First-principles data

GdP5 (space group P21/m, No. 11) was studied in r²SCAN shifted to the HSE06 gap, where its index of refraction along c at a wavelength of 589 nm equals 3.51, its b-axis refractive index at 589 nm equals 3.80 and its refractive index along a* (λ = 589 nm) equals 3.90. Within r²SCAN, Mg2RhGe2 (space group C2/m, No. 12) is found to have a Rh 4d partial density of states at the Fermi level per eV per Rh atom of 0.33, a Ge 4s partial density of states at the Fermi level per eV per Ge atom of 0.027 and a Ge 4p partial density of states at the Fermi level per eV per Ge atom of 0.35.